Computed values

K2CeBr2Cl4 (C2/m) was studied in r2SCAN+rVV10, where its hole mass 21° off the ab-plane normal equals 3.4 m_e, its hole effective mass along the b axis equals 6.8 m_e and its effective mass of holes in a direction inclined at 2° to [10−1] equals 10 m_e.
Within r2SCAN meta-GGA, La2AuZn7 (P-4m2) is found to have a resistivity × MFP, worst axis of 19.5 ×10⁻¹⁶ Ω m².
Within r2SCAN+rVV10 shifted to the HSE06 gap, Cu2Pt(NH3)2(CN)6 (P-3m1) is found to have a n⊥c (λ = 589 nm) of 1.94 and a RI at 589 nm (along c) of 1.78.
C12H15ClN2OS (P-1) was studied in r2SCAN+rVV10, where its magnitude of the S quadrupole coupling constant equals 34.4 MHz, its maximum sulfur nuclear quadrupole resonance (NQR) frequency equals 19.3 MHz, its electric field gradient (EFG) Vzz at chlorine nuclei equals 34.8 ×10²¹ V/m², its electric field gradient asymmetry η at the chlorine nucleus equals 0.14, its magnitude of the Cl quadrupole coupling constant equals 68.8 MHz and its maximum chlorine nuclear quadrupole resonance (NQR) frequency equals 34.5 MHz.